Calculations on a surface Mo atom (bonded to 10 Mo, and to N and C of the adsorbate; 0.1 Å above the adsorbate-free surface's top heavy atom) beside the adsorbed product of the step NMe2* → MeN=CH2* + H* (earlier: NMe2 is adsorbed alone) on pristine molybdenum (110) substrate (surface concentration Γ = 0.89 nm⁻²) with r2SCAN on r2SCAN+rVV10 geometries (remark: the product may have lower forms) yield a net Bader charge of the molybdenum atom in the ground state of 0.31 e and a net Bader charge of the core-ionized molybdenum atom, core-hole charge included of -0.14 e. With r2SCAN on r2SCAN+rVV10 geometries, we obtain for a Mo atom (in Cl3Mo; bonded to 3 Cl, and to 3 Ru of the surface) of the adsorbed product of the step MoCl4* → MoCl3* + Cl* (earlier: MoCl5 dissociates at its bond to Cl) on pristine ruthenium (0001) substrate (surface concentration Γ = 0.99 nm⁻²) (remark: the product may have lower forms) a net Bader charge of the molybdenum atom in the ground state of 1.15 e, a net Bader charge of the core-ionized molybdenum atom, core-hole charge included of 0.75 e and an increase in the adsorbate's Bader electron population with the core hole (an overestimate of the charge transfer) of 1.28. Calculations on amorphous Ti₄₇N₃₃O₂₀ with one Ti atom replaced by Mo (unweighted average over sites) with DFT-r2SCAN (remark: a learned potential made the glass) yield a QTAIM charge of Mo of 1.16 e, a Bader atomic volume of Mo of 13.3 Å3, a magnetic moment per Mo atom of 0.0 μB and a first-neighbour distance of the Mo atom of 2.06 Å. Calculations on amorphous TiB₂ with one Ti atom replaced by Mo (unweighted average over sites) with DFT-r2SCAN (remark: a learned potential made the glass) yield a QTAIM charge of Mo of 0.68 e, a Bader atomic volume of Mo of 14.1 Å3, a magnetic moment per Mo atom of 0.0 μB and a first-neighbour distance of the Mo atom of 2.24 Å. Calculations on the S vacancy (VS) in 2H-MoS₂ (P6₃/mmc, #194) (2H polytype, at the measured lattice, charge 0, atom: Mo with 5 S at 2.36 to 2.39 Å, 2.4 Å from the defect) with DFT-r2SCAN (remark: the vacancy's electrons may be shared out unevenly) yield a net Bader charge on Mo in the ground state of 1.07 e and a Bader charge difference Δq of Mo (defective minus pristine crystal) of -0.17 e. Calculations on a Mo atom (bonded to 2 O and 2 Cl, and to O of the surface) of intact adsorbed MoO2Cl2 on clean MgO(100) (surface concentration Γ = 0.71 nm⁻²) with r2SCAN on r2SCAN+rVV10 geometries (remark: a bond of the surface opens) yield a net Bader charge of the molybdenum atom in the ground state of 2.54 e. Calculations on a Mo atom (in ClMoO2; bonded to 2 O and Cl, and to 2 O of the surface) of the adsorbed product of the step O-H* + MoO2Cl2 → O-MoO2Cl* + HCl on hydroxylated wurtzite ZnO(0001), with 5.6 bridging OH per nm² (coverage 0.92 per nm²) with r2SCAN on r2SCAN+rVV10 geometries (remark: the slab has an unscreened polarization field; the product may have lower forms; less sure, as electrons probably drifted into a level that the hole pulls down) yield a net Bader charge of the core-ionized molybdenum atom, core-hole charge included of 2.33 e and an increase in the adsorbate's Bader electron population with the core hole (an overestimate of the charge transfer) of 0.69. Calculations on a Mo atom (bonded to 2 O and 2 Cl, and to O of the surface) of intact adsorbed MoO2Cl2 on Si(100)-(2×1) with every dimer capped by one OH and one H, the OH groups aligned on one side of the row (surface concentration Γ = 0.85 nm⁻²) with r2SCAN on r2SCAN+rVV10 geometries (remark: at best metastable, as a reacted form is lower; less sure, as electrons probably drifted into a level that the hole pulls down) yield a net Bader charge of the core-ionized molybdenum atom, core-hole charge included of 2.10 e and an increase in the adsorbate's Bader electron population with the core hole (an overestimate of the charge transfer) of 0.76. With r2SCAN+rVV10, we obtain for Mo (single atom) / free-standing 1L h-BN with one V_B (in its adsorbed configuration) a QTAIM charge of Mo of 1.44 e, a m_Hirshfeld(Mo) of 2.57 μB, a total spin moment M_tot of 3 μB and a shortest Mo-N distance of 1.94 Å. With DFT-r2SCAN, we obtain for an extra Mo atom in amorphous Ti42Si8N50 (relaxed from the largest voids, mean over sites) (remark: a learned potential made the glass) a Q_B(Mo) at the TS of the lowest-E_a hop of 0.69 e, a Bader volume of Mo at the saddle point of the lowest-barrier hop of 17.1 Å3, a Mo magmom at the transition state of the easiest hop of 0.2 μB and a minimum Mo–neighbour separation at the saddle point of the most facile hop of 2.05 Å. With DFT-r2SCAN, we obtain for Mo on Sc's site at the superlattice intrinsic stacking fault on (111) in Al3Sc (Pm-3m) (with a shift of 1/3[-1-12]) a Bader charge on Mo at the site closest to the fault plane of -1.51 e, a distance between molybdenum and its closest atom, for Mo on the site nearest the fault plane of 2.741 Å, a Bader charge of Mo far from the fault of -1.27 e, a nearest-neighbor distance of Mo far from the fault of 2.834 Å and a V_rel (far from the fault) of -10.8 Å3. Calculations on a Mo atom (bonded to 6 C) of intact adsorbed Mo(CO)6 on clean NiAl(110) (surface concentration Γ = 1.08 nm⁻²) with r2SCAN on r2SCAN+rVV10 geometries (remark: at best metastable, as a reacted form is lower) yield a net Bader charge of the molybdenum atom in the ground state of 1.33 e, a net Bader charge of the core-ionized molybdenum atom, core-hole charge included of 1.01 e and an increase in the adsorbate's Bader electron population with the core hole (an overestimate of the charge transfer) of 0.92. Calculations on an extra Mo atom in amorphous Zr2Al2O7 (charge +4, mean over cells' lowest sites) with DFT-r2SCAN (remark: a learned potential made the glass) yield a QTAIM charge of Mo of 2.33 e and a total spin moment M_tot of 2 μB. Calculations on a Mo atom (bonded to 6 F, and to 2 Si of the surface) of intact adsorbed MoF6 on bare (001) surface of C54-TiSi₂ (surface concentration Γ = 0.64 nm⁻²) with r2SCAN on r2SCAN+rVV10 geometries (remark: the thin slab distorts; the surface is metastable, as it has a lower form; partly dissociated, with a bond stretched by over 18%; at best metastable, as a reacted form is lower; a bond of the surface opens) yield a net Bader charge of the molybdenum atom in the ground state of 1.72 e, a net Bader charge of the core-ionized molybdenum atom, core-hole charge included of 1.36 e and an increase in the adsorbate's Bader electron population with the core hole (an overestimate of the charge transfer) of 1.22. Calculations on Mo migration by the vacancy mechanism in Nb2N (P-31m) (on Nb's site, paired with a vacancy of Nb) with DFT-r2SCAN yield a net atomic charge of Mo from Bader analysis, lowest-energy state of 0.39 e, a magnetic moment of Mo in the lowest-energy state of 0.0 μB, a defect-induced volume change upon relaxation, lowest-energy state of -6.1 Å3 and a nearest molybdenum-nitrogen separation in the lowest-energy state of 2.10 Å. With DFT-r2SCAN, we obtain for a Mo atom (bonded to 1 O at 2.27 Å, 8 Mo at 2.61 to 3.21 Å and 1 Al at 2.78 Å; in the electrode's outer plane) in a stack of Mo(110)/a-Al₂O₃/Mo(110) (remark: one small model of the interface; the stack has a lower, rebuilt form) a ground-state net Bader charge on the molybdenum atom of 0.06 e. Calculations on an extra Mo atom in amorphous SiBCN with 8% H (charge +4, mean over cells' lowest sites) with DFT-r2SCAN (remark: the glass is a bond-switching model; the guest binds to a flaw of the glass in some cells) yield a QTAIM charge of Mo of 1.72 e and a total spin moment M_tot of 1.3 μB. Calculations on interstitially incorporated Mo in amorphous In₂O₃ (charge state q = +6, arithmetic mean over cells) with DFT-r2SCAN (remark: a learned potential made the glass; a saddle is unconfirmed) yield a Bader charge of Mo at the transition state of migration of 2.72 e, a M_tot (migration transition state) of 0 μB, a NN distance of Mo (migration transition state, TS) of 1.76 Å and a host strain energy at the saddle point of the hop of 13.48 eV. With r2SCAN on r2SCAN+rVV10 geometries, we obtain for a Mo atom (in Cl2Mo; bonded to 2 Cl, and to 4 W of the surface) of reacted MoOCl4 (split into Cl2Mo (on W), O (on W) and 2 × Cl (on W)) on pristine tungsten (110) substrate (surface concentration Γ = 0.88 nm⁻²) (remark: other products may be lower) a net Bader charge of the molybdenum atom in the ground state of 0.51 e, a net Bader charge of the core-ionized molybdenum atom, core-hole charge included of 0.16 e and an increase in the adsorbate's Bader electron population with the core hole (an overestimate of the charge transfer) of 1.29. With DFT-r2SCAN, we obtain for amorphous Ni₅₅W₄₅ with one Ni atom replaced by Mo (unweighted average over sites) (remark: a learned potential made the glass) a QTAIM charge of Mo of 0.31 e, a Bader atomic volume of Mo of 13.8 Å3, a magnetic moment per Mo atom of 0.0 μB and a first-neighbour distance of the Mo atom of 2.43 Å. With DFT-r2SCAN, we obtain for interstitially incorporated Mo in amorphous HfSiO₄ (charge state q = 0, arithmetic mean over cells) (remark: a learned potential made the glass; charge or spin leaves the guest in some cells) an atoms-in-molecules charge of Mo in the pre-migration state of 1.20 e, a total magnetisation at the starting point of the migration path of 3.3 μB, a nearest-neighbor distance of Mo in the initial state of migration of 2.09 Å and an initial-state strain energy of the glass matrix for migration of 6.35 eV. Calculations on a Mo atom (bonded to 6 C, and to Ni of the surface) of intact adsorbed Mo(CO)6 on bare NiSi(010), in the setting Pnma, whose b is the shortest axis (coverage 0.89 per nm²) with r2SCAN on r2SCAN+rVV10 geometries (remark: the thin slab distorts; the surface is metastable, as it has a lower form; at best metastable, as a reacted form is lower; a bond of the surface opens) yield a net Bader charge of the molybdenum atom in the ground state of 1.40 e, a net Bader charge of the core-ionized molybdenum atom, core-hole charge included of 1.06 e and an increase in the adsorbate's Bader electron population with the core hole (an overestimate of the charge transfer) of 0.86.